- In3AlP4 (space group P-43m), interstitial Cl: r²SCAN, against HSE06's band edges depth of the donor charge transition level from the CBM 0.83 eV, ionisation energy of the defect's deepest level with respect to the closer band edge 0.83 eV
- Ag<sub>2</sub>GeS<sub>3</sub> (space group No. 36), Ga<sub>Ge</sub> defect: r²SCAN, against HSE06's band edges depth of the donor charge transition level from the CBM 1.58 eV, ionisation energy of the defect's deepest level with respect to the closer band edge 0.19 eV, acceptor ionization energy ΔE<sub>A</sub> from the valence band edge 0.19 eV, classical capture barrier 5.94 eV, acceptor-related emission peak energy 1.37 eV
- Sr<sub>2</sub>Ti<sub>3</sub>O<sub>8</sub> (space group No. 12), Cd<sub>Ti</sub> defect: r²SCAN, against HSE06's band edges depth of the donor charge transition level from the CBM 3.35 eV, acceptor ionization energy ΔE<sub>A</sub> from the valence band edge 1.15 eV, ionisation energy of the defect's deepest level with respect to the closer band edge 1.25 eV
- bismuth tantalate (space group No. 52), Zr<sub>Ta</sub> defect: r²SCAN, against HSE06's band edges depth of the donor charge transition level from the CBM 3.67 eV, ionisation energy of the defect's deepest level with respect to the closer band edge 0.78 eV, dopant acceptor ionization energy E<sub>A</sub> − E<sub>V</sub> 0.78 eV
- Mg<sub>3</sub>CdS<sub>4</sub> (space group No. 215), N<sub>S</sub> defect: r²SCAN, against HSE06's band edges depth of the donor charge transition level from the CBM 3.10 eV, acceptor ionization energy ΔE<sub>A</sub> from the valence band edge 1.17 eV, ionisation energy of the defect's deepest level with respect to the closer band edge 1.17 eV, peak emission energy E<sub>em</sub> of the defect 1.97 eV, classical capture barrier 1.51 eV
- Ga<sub>4</sub>GeSb<sub>2</sub>Se (space group No. 121), Cu<sub>i</sub> defect: a hydrogen-like model (on r²SCAN's band mass) (remark: a hydrogen-like estimate) depth of the donor charge transition level from the CBM 0.00 eV, ionisation energy of the defect's deepest level with respect to the closer band edge 0.00 eV
- AgInS2 (space group Pna21), Pt on In's site: r²SCAN, against HSE06's band edges depth of the donor charge transition level from the CBM 0.98 eV, acceptor ionization energy ΔE<sub>A</sub> from the valence band edge 1.19 eV, ionisation energy of the defect's deepest level with respect to the closer band edge 0.63 eV
- wurtzite-stannite Ag<sub>2</sub>HgSnS<sub>4</sub>, F<sub>i</sub> defect: r²SCAN+rVV10, against HSE06's band edges depth of the donor charge transition level from the CBM 0.83 eV, acceptor ionization energy ΔE<sub>A</sub> from the valence band edge 0.31 eV, ionisation energy of the defect's deepest level with respect to the closer band edge 0.31 eV